Simulation summary

- Hf2TiNi4Ge4 (space group Immm): DFT-r2SCAN formation enthalpy -0.65 eV/atom